Calculated properties

Task: estimate the PET-OMAD-S (machine-learned potential) result for Hf4AlGaS (space group P-1).
Answer: heat of formation -0.74 eV atom⁻¹

Q: What does r2SCAN+D3(BJ) give for Sn2BiSbSe6 (space group R3)?
A: The heat of formation is -0.32 eV atom⁻¹.

Task: estimate the r²SCAN result for Ta2Si (space group Pnma).
Answer: heat of formation -0.58 eV atom⁻¹
As measured, Ta2Si (I4/mcm) has a formation enthalpy of -127 kJ/mol (298 K).

Q: What does r2SCAN+D3(BJ)-ATM give for wolframite-type MgMoO4?
A: The heat of formation is -2.50 eV atom⁻¹.
When MgMoO4 (C2/m) is measured, the formation enthalpy is -329.9 kcal/mol (298 K).

Task: estimate the PET-OMat-S+D3(BJ) (machine-learned potential) result for V2SeS3N6Cl4 (space group P1).
Answer: heat of formation -0.36 eV atom⁻¹

Task: estimate the rev-vdW-DF2 result for BaMg (space group P4/mmm) (remark: doubtful: it includes the strain energy of another functional's geometry).
Answer: heat of formation -0.09 eV atom⁻¹

Task: estimate the r²SCAN result for Cu2HfP2 (space group P-3m1).
Answer: heat of formation -0.71 eV atom⁻¹

Q: What does r2SCAN+SOC give for Zr3MoZn2 (space group Cmmm)?
A: The heat of formation is -0.23 eV atom⁻¹.

Task: estimate the LAK result for ordered In0.75Al0.25Sb0.75As0.25 (space group Pm) (remark: doubtful: it includes the strain energy of another functional's geometry).
Answer: heat of formation -0.30 eV atom⁻¹

Task: estimate the AM05 result for LaPd8In2 (space group P-1) (remark: doubtful: it includes the strain energy of another functional's geometry).
Answer: heat of formation -0.50 eV atom⁻¹

Q: What does r²SCAN give for V2HfMoO8 (space group Cmm2) (remark: doubtful: it includes the strain energy of another functional's geometry)?
A: The heat of formation is -2.78 eV atom⁻¹.

Task: estimate the PBEsol result for NaCl-type RuH.
Answer: heat of formation 0.03 eV atom⁻¹